formula; symmetry; case; method; remark; result
cubic W; Im-3m; Pd randomly substituted for W, concentration of 3.0 per 100 host sites, no thermal vibrations, isotropic average; PBEsol + Kubo-Greenwood; -; "ρ0 22.9 μΩ-cm; residual resistivity per unit defect concentration 7.6 μΩ cm per % of sites"
orthorhombic TiSi2; Fddd; Ga randomly substituted for Si, concentration 18% on the silicon sublattice, 11.9 per 100 sites overall, frozen ions, orientationally averaged; r2SCAN + Kubo-Greenwood on PBEsol geometries; -; "ρ0 23.6 μΩ-cm; residual resistivity per unit defect concentration 2.0 μΩ cm per % of sites"
cubic Ta; Im-3m; Mo randomly substituted for Ta, concentration of 6.0 per 100 host sites, no thermal vibrations, isotropic average; LDA + Kubo-Greenwood on PBEsol geometries; spin-orbit coupling, which is left out, would probably raise it; "ρ0 4.7 μΩ-cm; residual resistivity per unit defect concentration 0.78 μΩ cm per % of sites"
Ru48Al12O40 as a non-crystalline solid; -; rapidly cooled from the melt, vibrations excluded; PBEsol + Kubo-Greenwood; "the same calculation in r2SCAN missed its lab check on glasses; the true value may be far higher, owing to localization; its elements have begun to separate, so it may depend on the cell's size; a learned potential made the glass"; ρ_res 291 μΩ-cm
Al; Fm-3m; randomly placed Ag atoms on Al sites, 12.0 per 100 lattice sites, atoms at rest, averaged over directions; r2SCAN + Kubo-Greenwood on PBEsol geometries; -; "ρ0 10.9 μΩ-cm; residual resistivity per unit defect concentration 0.91 μΩ cm per % of sites"
cubic Rh; Fm-3m; Ge randomly substituted for Rh, concentration of 5.8 per 100 host sites, no thermal vibrations, isotropic average; PBEsol + Kubo-Greenwood; -; "ρ0 21.2 μΩ-cm; residual resistivity per unit defect concentration 3.7 μΩ cm per % of sites"
cubic NiAl; Pm-3m; Hf randomly substituted for Al, concentration 24% on the aluminum sublattice, 11.8 per 100 sites overall, frozen ions, orientationally averaged; r2SCAN + Kubo-Greenwood on PBEsol geometries; not fully relaxed; "ρ0 74.4 μΩ-cm; residual resistivity per unit defect concentration 6.3 μΩ cm per % of sites"
cubic Al3Sc; Pm-3m; Si randomly substituted for Al, concentration 4% on the aluminum sublattice, 2.9 per 100 sites overall, frozen ions, orientationally averaged; LDA + Kubo-Greenwood on PBEsol geometries; "over 15% unsure, as the sampled cells differ; the extrapolation to zero broadening is over 20% unsure"; "ρ0 5.1 μΩ-cm; residual resistivity per unit defect concentration 1.8 μΩ cm per % of sites"
Al3Zr; I4/mmm; randomly placed interstitial N atoms, D023 structure, 5.8 per 100 lattice sites, atoms at rest, averaged over directions; PBEsol + Kubo-Greenwood; "not checked against measurements; the interstitials may not be on their most stable site"; "ρ0 90.0 μΩ-cm; residual resistivity per unit defect concentration 16 μΩ cm per % of sites"